First-principles data

Compound, Symmetry, Case, Functional, Remark, Result
gaseous Zn(NEt2), -, name: (diethylamido)zinc, ωB97X-D3(BJ), -, distance between Zn and N 1.864 angstrom
the gas-phase ion-pair formation e⁻ + n-C3F7 → C3F6⁺ + F⁻ + e⁻, -, parent molecule: heptafluoropropyl radical, ωB97M-V//ωB97X-D3(BJ), not checked against measurements, thermodynamic energy threshold E_thr at 0 K 9.47 eV
gas-phase reaction Cu(dmap) → Cu + dmap, -, dmap: 1-dimethylamino-2-propoxo, r²SCAN-D4//PBE0-D3(BJ), not checked against measurements, BDE_298 279.6 kJ/mol
amorphous In-Ga-Zn oxide (In:Ga:Zn = 3:1:2), -, "O atom (bonded to 3 In; 3.73 Å from the defect) at an O vacancy holding one H (charge +1; as H on metal; the missing O was bonded to 3 In; nearest metals In at 2.0 Å, In at 2.0 Å, In at 2.2 Å, Ga at 3.5 Å and Zn at 3.7 Å)", r2SCAN meta-GGA, such values missed their lab check; a learned potential made the glass, C_Q(¹⁷O) 3.98 MHz; quadrupolar asymmetry parameter η_Q 0.63
wurtzite AlN with Fe on 16.7% of the cation sites, -, "stress-free, one quasi-random Al40Fe8N48 cell", r2SCAN meta-GGA, an electronic state is unsure, piezoelectrically stiffened longitudinal sound velocity along the c axis 10.24 km s⁻¹
Mo(OH)* → MoO* + H* on the Mo/N-terminated β-Mo2N(001) surface, -, -, rev-vdW-DF2, this method missed its lab check, activation barrier relative to the adsorbed reactant 1.09 eV
tetragonal MoSi2, "I4/mmm, No. 139", "free-standing 1.81 nm thick (110) film, slab of 8 atomic layers, ordered H adlayer (5.6 atoms/nm²) on the top surface, 300 K, transport along [1-1-1]", RPBE on rescaled r²SCAN geometries, not checked against measurements, ballistic conductance per unit width for a Fermi level shift of -0.2 eV 8.26 G₀/nm; ballistic conductance per unit width for a Fermi level shift of -0.1 eV 6.41 G₀/nm; ballistic conductance per unit width for a Fermi level shift of +0.1 eV 5.98 G₀/nm; ballistic conductance per unit width for a Fermi level shift of +0.2 eV 6.16 G₀/nm
an O vacancy in amorphous In2O3, -, mean over sites, HSE06 hybrid DFT, "a learned potential made the glass; not checked against measurements; the RPA puts such levels lower in energy; leaves out sites that trap nothing, so probably too deep for the whole film; some of its traps are shallow in r2SCAN, and may ionise in a larger cell", "(0/2+) transition level below the conduction band -0.56 eV; energy separation E_C − E_T for the +2/0 transition, each charge state having made any downhill hop -0.79 eV; thermodynamic +2/0 transition level measured down from the CBM, both charges on a single site -0.45 eV"
(2×2)-O_hcp/Ru(0001) at θ_O = 0.25, -, "surface Ru atom (bonded to O and 9 Ru, and to C of the adsorbate; 1.1 Å below the adsorbate-free surface's top heavy atom) beside reacted CF2 (split into CF (on Ru) and F (on Ru)), θ = 0.99 nm⁻²", PBEsol ΔSCF on r²SCAN+rVV10 geometries, "its lab check passed, but had no case like this; other products may be lower", "Ru 3d5/2 BE (vs. E_F, one-point calibration to experiment) 280.10 eV; ΔE_B(Ru 3d5/2) relative to the substrate line 0.11 eV"
OCHCHCO(ads) on Co(0001), -, -, r²SCAN+rVV10//rev-vdW-DF2, the same calculation in rev-vdW-DF2 missed its lab check, "adsorption energy ΔE_ads (exothermic negative) -2.39 eV; ΔE_f (vs. H2O(g), CH4(g), H2(g)) 4.33 eV"
gaseous GaI, -, name: gallium monoiodide, CCSD(T)//ωB97X-D3(BJ), not checked against measurements, EA_adiab 0.50 eV
"fluorinated monoclinic ZrO2(-111), with 18.0 F per nm²", -, "reaction Zr(C2H5)4* → Zr vacancy + Zr(C2H5)4(g) at a top Zr atom (originally bonded to already come out onto the surface, 6.4 Å from its site, and has 6 F), in a rebuilt form of the surface, 1.33 nm² cell", RPBE//r²SCAN+rVV10, "not checked against measurements; includes a rearrangement of the surface; the surface has many rebuilt forms, and lower ones may exist; the surface is metastable, as it has a lower form", desorption energy of the volatile etch product -0.19 eV
atomic F adsorbed on Mo(110) precovered with 7.1 C per nm², -, 1.12 nm² cell, rev-vdW-DF2, the surface itself rearranges; the layer has a lower arrangement that the search missed; the search may have missed a lower arrangement of the layer; may include a further rebuilding of the surface, adsorbate net charge from Bader charge analysis -0.59 e; adsorption-induced work function change 0.60 eV; highest adsorbate normal-mode frequency (harmonic approximation) 593 cm^-1
4H-SiC, -, "Vac_C-P_C complex, 4H polytype, charge +2, spin 1/2, on the quasi-cubic site of C and the quasi-cubic site of C, about C1 symmetry, nucleus: C with 4 Si at 1.87 to 1.90 Å, 4.96 Å from the atom with the most spin, mean of 2 alike", r²SCAN on HSE06 geometries, in a test radical the isotropic part was over 25% off the all-electron value, carbon-13 contact hyperfine coupling 26.1 MHz; dipolar ¹³C hyperfine coupling constant T (A∥ = a_iso + 2T) 3.45 MHz
the gas-phase reaction IrCl(cod) → Ir(cod) + Cl, -, "cod: 1,5-cyclooctadiene", a collision-limit estimate on ωB97M(2)//PBE0-D3(BJ), not checked against measurements, "maximum possible log10 k∞ at 200 °C, k∞ in s⁻¹ -33.9; maximum possible log10 k∞ at 300 °C, k∞ in s⁻¹ -25.0; maximum possible log10 k∞ at 400 °C, k∞ in s⁻¹ -18.7"
"InGaZnO4 (amorphous, low density, 5.24 g/cm³)", -, "Ga atom (bonded to 4 O; 3.60 Å from the defect) at interstitial H (charge -1; as H on metal; nearest metals Zn at 1.7 Å, Zn at 1.8 Å, Zn at 2.9 Å, In at 3.0 Å and Ga at 3.6 Å)", HSE06 on r²SCAN geometries, such values missed their lab check; a learned potential made the glass; usually not the lowest form at this charge; includes a lasting rearrangement of the glass, ⁷¹Ga quadrupolar coupling constant C_Q 7.5 MHz
a Si dangling bond (backed by two Si and one O) near the interface of Hf0.5Zr0.5O2/SiO2 on Si(001), -, "0.6 Å into the Si from interface 1, the upper (001) face of Si against SiO2", HSE06 hybrid DFT, one site in one model, "integrated spin density in charge state +1 0.00 μB; shortest bond length of the Si atom, to O, charge state +1 1.606 angstrom; partial charge of the silicon atom from intrinsic atomic orbitals, charge state +1 0.85 e"
W_6 cluster adsorbed on Ag(111), -, adsorbed without reacting with the surface, RPBE, the same calculation in r2SCAN+rVV10 missed its lab check; rests on an intact structure that is metastable against reacting with the surface, energy of the heaped or upright form less the flat-lying form -1.41 eV
the gas-phase dissociative electron attachment e⁻ + ReO2Cl → ReO2⁻ + Cl, -, -, PBE0-D3(BJ)//ωB97X-D3(BJ), not checked against measurements, thermodynamic energy threshold E_thr at 0 K 2.31 eV
"(Ga, F) co-substituted perovskite BaTiO3 (1 Ga on Ti sites and 1 F on O sites per 8 formula units)", -, "lowest-energy config. found, stress = 0, SG Cm, pseudocubic a ≤ b ≤ c", PBEsol on r²SCAN+rVV10 geometries, not checked against measurements, average Born effective charge of Ga along the a axis 4.47 e; mean Ga BEC along b 4.47 e; mean gallium Born dynamical charge along c 3.59 e; average Born effective charge of O along the a axis -3.06 e; mean O BEC along b -3.06 e; mean oxygen Born dynamical charge along c -2.71 e
the reaction Mo(OH)Cl4* → MoOCl4* + H* on Si-terminated Mo3Si(110), -, -, rev-vdW-DF2, this method puts whole depositions too far uphill, "energy change of the surface reaction, each species adsorbed on its own 0.01 eV"
polar orthorhombic (Pca21) ZrO2 with Ti on 6.25% of the cation sites, -, "(001) layer under equibiaxial strain of +2%, one Zr30Ti2O64 special quasi-random cell, domain-wall-free switching through Pbcm with oxygen displaced across the cation layers", DFT-LDA, not checked against measurements, "ferroelectric switching energy barrier 123.0 meV per formula unit; energy difference between the reversed and initial states at fixed dopant positions 0.2 meV per formula unit; c-axis spontaneous polarization, half the polarization change on switching 71.1 μC/cm2"
Si-doped Σ7 (321)[-111] symmetric tilt grain boundary in fcc Rh, -, 1 solute atom per 0.81 nm², r2SCAN meta-GGA, not checked against measurements; the host has moments that may be an artifact, E(solute at its most stable site on either fracture surface) − E(solute on a substitutional site in bulk Rh) -1.11 eV
porous organosilicate glass (SiCOH) with a CH3:Si ratio of 2:3 (Si27C18O45H54 model), -, "reaction Si-O + HF → Si-F + H-O of one molecule with one Si-O bond, one site picked for a low-lying TS, d(Si–O) = 1.62 Å, ∠Si–O–Si = 136°, attacked Si bound to 3 O + 1 C, leaving O to 2 Si", rev-vdW-DF2 on r²SCAN+rVV10 geometries, not checked against measurements; the glass is a bond-switching model, encounter complex energy relative to the infinitely separated molecule and glass -0.40 eV
amorphous form of Ga2O3, -, "Ga atom (bonded to 4 O; 2.83 Å from the defect) at an O vacancy (charge +2; the missing O was bonded to 3 Ga; nearest metals Ga at 2.6 Å, Ga at 2.8 Å, Ga at 2.8 Å, Ga at 3.0 Å and Ga at 3.2 Å)", HSE06 on r²SCAN geometries, such values missed their lab check; a learned potential made the glass, ⁷¹Ga quadrupolar coupling constant C_Q -18.3 MHz
S at the symmetric Σ9 (221)[1-10] tilt GB in Cu (fcc), -, areal solute density 1.3 atoms/nm², r2SCAN meta-GGA, this method missed its lab check, "segregation energy at the most favorable segregation site, referenced to the lowest-energy bulk Cu site (negative means segregation is favorable) -0.75 eV"
H interstitial in amorphous In-Ga-Zn-O (In:Ga:Zn = 2:1:3), -, "charge state q = +1, hydroxyl with r(O–Zn) = 2.07 Å, r(O–In) = 2.23, 2.30 Å and r(H···O) = 1.88 Å to the next O", r2SCAN meta-GGA, a learned potential made the glass; this method's wavenumbers just missed their lab check, harmonic O-H stretching frequency 3356 cm^-1; O–H distance 0.986 angstrom; net Bader charge of H 0.60 e
an adlayer of atomic Si on Si-terminated MnP-type RhSi(011) (axes b < a < c), -, 1.58 nm² cell, RPBE//rev-vdW-DF2, not checked against measurements; lies above a mixture of thinner and denser layers in rev-vdW-DF2, "average formation energy per adsorbate with respect to SiH4 and H2 gases, 5.1 adsorbates/nm² -0.08 eV"
antipolar orthorhombic (Pbca) HfO2 doped with 6.25 cat.% Si, -, "coherent with the (001) plane of the polar phase at +2% biaxial strain, in its own most stable orientation, one SQS supercell (Hf30Si2O64)", DFT-LDA, not checked against measurements, relative energy ΔE (vs. monoclinic film) 97.2 meV per formula unit
bromine–osmium neutral-atom pair in isolation, -, "head-on impact, CM-frame energies, lowest electronic state obtained", scalar-relativistic Hartree-Fock, "not checked against measurements; lacks spin-orbit coupling, which matters here", classical turning point at 1 eV 1.965 angstrom; classical turning point at 3 eV 1.859 angstrom; classical turning point at 10 eV 1.668 angstrom; classical turning point at 30 eV 1.445 angstrom; classical turning point at 100 eV 1.174 angstrom
charge-compensated Y-doped tetragonal ZrO2 (P42/nmc) with Y on 12.5% of cation sites and vacancies on 3.12% of O sites, -, "coherent with the (111) plane of the polar phase at -2% biaxial strain, in its own most stable orientation, one SQS supercell (Zr28Y4O62)", r²SCAN+rVV10, not checked against measurements, direction-averaged optical permittivity 4.94
methylated amorphous SiO2 with 2.8 Si-CH3/nm² and 1.4 OH/nm² (model of SiOCH), -, "reaction C2H3O2* + H2O → AcOH + OH* at a full inhibitor layer of acetic acid (bound by AcOH + OH* → C2H3O2* + H2O; 0.7 per nm²), at a gas pressure of 10 Pa, in a 1.45 nm² simulation cell", transition-state theory on optB88-vdW//r²SCAN+rVV10, r2SCAN+rVV10 missed its lab check on layers' densities and losses; one patch of a glass that a learned potential made; the slab may have a lower form, "Arrhenius activation energy for reaction from the adsorbed state (250 °C) 0.44 eV; lg(k/s⁻¹) for the reaction starting from the adsorbed state, 250 °C 6.0; log10 of the backward rate constant (s⁻¹) at 250 °C 7.1; log10 of the desorption rate constant of the gaseous product in s⁻¹ at 250 °C 12.7; log10 of the reaction probability per impingement at T = 250 °C -5.1"